trigonal ZrTiC2 in No. 164 / r2SCAN-L / formation enthalpy: -0.82 eV atom⁻¹
monoclinic Ba3Mg3Pd3ZnCd2 in No. 8 / r2SCAN+SOC (remark: doubtful: it includes the strain energy of another functional's geometry) / formation enthalpy: -0.44 eV atom⁻¹
tetragonal TiPtPd2 in No. 123 / LDA / formation enthalpy: -0.79 eV atom⁻¹
NiPtF6 in R-3 / RPA@r2SCAN / formation enthalpy: -1.61 eV atom⁻¹